DFT results

| compound | case | theory | remark | result |
|---|---|---|---|---|
| monoclinic (P21/c) HfO2 with Gd on 6.25% of the cation sites and Ta on 6.25% of the cation sites | stress-free, one quasi-random Hf28Gd2Ta2O64 cell | DFT-r2SCAN | not checked against measurements | shortest lattice parameter of the pseudocubic cell 5.130 Å; intermediate axis length of the pseudocubic unit cell 5.198 Å; long-axis lattice parameter of the pseudocubic cell 5.308 Å |
| alpha-quartz O2Si | B–Ga complex (B_Si–Ga_Si), charge -1, C1 symmetry, local vibrational mode: the only one, in a phonon gap | HSE06 at r2SCAN's lattice | its lab check passed, but had no case like this; may lie within the host's longitudinal optical band | harmonic wavenumber 934 cm⁻¹ |
| gaseous Ti(NEtMe)⁻ | triplet, anion of: (ethylmethylamido)titanium | ωB97X-D3(BJ) | - | E_ZPE 2.959 eV |
| the gas-phase dissociation SiH2Br2⁺ → SiH2Br⁺ + Br | - | ωB97M-V//ωB97X-D3(BJ) | not checked against measurements | fragmentation energy at 0 K 1.29 eV |